crystal, space group, system, observed, functional, remark, formation energy [eV per atom]
cubic HfMn4Zn, "F-43m, no. 216", -, -, SOGGA, -, -0.1
ZnGaSnBi3, Imm2, -, -, DFT-LDA, -, 0.2
orthorhombic Si2H6Cl5SeTa, "Cmc2_1, no. 36", -, -, r²SCAN+D3(BJ), -, -0.7
orthorhombic Sr2CaNP, "Imma, no. 74", -, -, GGA-PBEsol, -, -1.0
Sr3PbCu2O6, P-1, P-1 order with 44% unlike pairs, -, GGA-PBEsol, -, -1.8
NbCr5, Cmmm, -, -, GGA-PBEsol, -, 0.1
orthorhombic ScSnBr5, "Immm, no. 71", -, -, PET-MAD-S 1.6 (machine-learned potential), -, -1.5
tetragonal Fe4Ni2InGa, "P-4m2, no. 115", -, -, GGA-PBEsol, -, 0.0
tetragonal Li2AlH5, "P4/mmm, no. 123", -, -, GGA-PBEsol, -, -0.1
monoclinic Li2CdSiS2Se2, "Pm, no. 6", -, -, MS2, doubtful: it includes the strain energy of another functional's geometry, -1.0
rhombohedral Ag4Sn, "R-3m, no. 166", -, -, r²SCAN, -, 0.1
monoclinic Pt6Cu3AlIn2, "C2/m, no. 12", -, -, DFT-LDA, doubtful: it includes the strain energy of another functional's geometry, -0.4
monoclinic Be2Ge2P3Bi, "C2, no. 5", -, -, GGA-PBEsol, -, -0.1
W3Nb3Pt2, Pmm2, -, -, r²SCAN, -, -0.2
tetragonal PuGa, "I4/mmm, no. 139", -, -, DFT-LDA, doubtful: it relaxed to a cell whose proportions differ from the given one's by over 8%, -0.4
rhombohedral Mg2AgO6I, "R3, no. 146", "R3-type order, 62% pairs of dissimilar atoms", -, GGA-PBEsol, -, -1.3
orthorhombic La4Au3Cu, "Pmm2, no. 25", -, -, optB88-vdW, doubtful: it includes the strain energy of another functional's geometry, -0.7
orthorhombic BaSrSn4O6, "Amm2, no. 38", -, -, GGA-PBEsol, -, -1.9
Rb2CdPb, Cmcm, -, -, r²SCAN, -, -0.3
rhombohedral CoCuAl5, "R3m, no. 160", -, -, PET-OMat-S (machine-learned potential), -, -0.1
triclinic Y4Bi2Se9, "P-1, no. 2", -, -, rev-vdW-DF2, -, -1.4
triclinic C22H32Se4, "P-1, no. 2", -, -, HSE06+D3(BJ), doubtful: it includes the strain energy of another functional's geometry, -0.1
orthorhombic CuMoO4, "Cmcm, no. 63", -, CuMoO4 (P-1): formation enthalpy = -1.63 eV/atom (298 K), GGA-PBEsol, -, -1.5
rhombohedral IrCo2CuAl4, "R-3m, no. 166", -, -, r²SCAN, -, -0.6